{"compound": "HfSi2O6", "space_group": "C222", "method": "AM05+U", "calculated direct band gap [eV]": 5.396}